First-principles data

When zinc-blende BeSe (P = 8 GPa) is calculated with HSE06+D3(BJ), the calculated bandgap energy is 3.26 eV. As measured, BeSe (F-43m) at ambient pressure has a band gap of 4.2 eV.

We ran MACE-MPA-0 (machine-learned potential) on NbRuSi (F-43m) (remark: without LO-TO splitting) and found that its highest-frequency Γ mode without LO–TO splitting is 271 1/cm.

We ran DFT-PBEsol on zinc-blende ZnS (F-43m) (-3% biaxial strain in the (001) plane) and found that its B0 is 89 GPa. As measured, unstrained ZnS (sphalerite, F-43m) has a bulk modulus of 77.1 GPa (298 K, adiabatic).

When wurtzite AlN (P63mc) (+2.4% uniaxial strain along [1-100]) is calculated with DFT-PBEsol, the a-axis length is 3.166 Å, the c-axis lattice parameter is 4.961 Å, the mass density is 3.210 g cm⁻³, the avg. NN distance rNN is 1.899 Å, the minimum first-shell distance around Al is 1.899 Å and the maximum first-shell Al–neighbour separation r_max is 1.910 Å. When unstrained AlN (2H, P63mc) is measured, the density is 3.26 g/cm³. When unstrained AlN (P63mc) is measured, a = 3.112, c = 4.982 Å (300 K).